The recoil ejection of HfBr from the surface of monoclinic HfO2(-111), bare before 0.8 nm⁻² of HBr was added (outward-normal kick to the whole HfBr group incl. shared ligands, 6 Hf-O and 2 Br-Hf bonds to the surface, Hf 2.03 Å below the highest atom, 1.31 nm² cell, 0 K, one trajectory, 22.89 eV recoil, departing fragment = kicked atoms plus ligands that stayed on them, minus any that broke away) was studied in r2SCAN molecular dynamics, where its kinetic energy of the departing fragment along the normal (at 116.8 fs) equals 5.77 eV, its kinetic energy of the departing fragment along the normal (at 142.3 fs) equals 5.21 eV, its kinetic energy of the departing fragment along the normal (at 169.3 fs) equals 3.70 eV, its kinetic energy of the departing fragment along the normal (at 200.8 fs) equals 3.16 eV, its kinetic energy of the departing fragment along the normal (at 233.8 fs) equals 2.67 eV and its kinetic energy of the departing fragment along the normal (at 269.8 fs) equals 2.12 eV.